Simulation summary

Crystal, Space group, Method, Remark, Result
B4P3N, P-43m, PBEsol, -, bulk modulus B 196 GPa
ordered Ge0.75Sn0.25, #115, PBEsol, -, calculated density 5.445 g/cc; mean NN distance 2.526 Å; cell length a 4.165 Å; unit-cell parameter c 5.917 Å; mean bond length between the Sn site and its 4 nearest neighbours 2.617 Å
MgGeN2, #166, PW91, without LO-TO splitting, highest optical phonon frequency at Γ 653 1/cm
B2 AuZn, -, vdW-DF, -, density of states within about 0.2 eV of the Fermi energy 0.246 states/eV per atom; average electron speed at the Fermi level 14.87 10⁵ m/s
antifluorite Rb2Se, #225, PBEsol, -, shear modulus (VRH average) 7.02 GPa; E_Hill 18.29 GPa; stiffness matrix element C11 26.75 GPa; stiffness matrix element C12 9.80 GPa; stiffness matrix element C44 6.19 GPa
ordered GaSb0.25P0.75, #215, PBE, -, excess enthalpy over a mechanical mixture of F-43m GaSb and F-43m GaP 55.46 meV atom⁻¹
α-BeO, -, PBEsol, -, me* 0.59 m0
HfZr2NbN4, #187, PET-OMAD-S (machine-learned potential), -, stiffness matrix element C44 132.6 GPa; polycrystalline Poisson's ratio ν (Hill average) 0.261; longitudinal acoustic velocity (polycrystalline average) 6.835 km/s; shear sound speed (polycrystalline) 3.887 km/s; Debye temperature (elastic) 573.6 K